## 4H-SiC (space group P63mc), Ti on Si's site next to a vacancy of C, 4H polytype, charge +1, spin 1/2, on the hexagonal site of C and the quasi-cubic site of Si, about Cs symmetry, nucleus: C with 4 Si at 1.87 to 1.93 Å, 2.87 Å from the atom with the most spin
DFT-HSE06 results
principal ¹³C hyperfine coupling constant of smallest magnitude: 30.5 MHz
¹³C hyperfine tensor eigenvalue with the second-largest absolute value: 31.4 MHz
¹³C hyperfine principal value Azz (largest in magnitude): 50.1 MHz
part of the ¹³C hyperfine constant a_iso due to core-electron spin polarization: -6.05 MHz